HISS predicts that a vacancy of Zn in ZnTe [F-43m] (net spin 0 μB at charge 0 and 1 μB at charge -1) (remark: the spin is unsure; such values missed their lab check) has a photon energy of vertical emission on electron capture at charge 0, if radiative of 0.57 eV and a vertical optical ionization energy, hole to the valence band, initial charge state 0 of 2.07 eV. r2SCAN+rVV10 gives the reaction Si-O + HBr → Si-Br + H-O of one molecule with one Si-O bond in organosilicate glass (SiCOH) with one methyl group to three Si (modelled as Si30C10O55H30) (at one 1.61 Å bond picked as typical, with the attacked Si bonded to 4 O, and the leaving O to 2 Si at an angle of 138° to the bond) (remark: the glass is a bond-switching model) a zero-point contribution to the precursor-state energy (referenced to the gas-phase molecule and pristine glass) of 0.04 eV and a zero-point contribution to the energy of reaction (referenced to the isolated molecule and pristine glass) of 0.14 eV.